SiP2O7 [P63/m] was studied in DFT-PBEsol, where its conduction-band effective mass equals 0.54 m_e.